DFT results

## rhombohedral CdSnO3 in R3c
BEEF-vdW results
m_h* (harmonic average over directions): 2.382 m0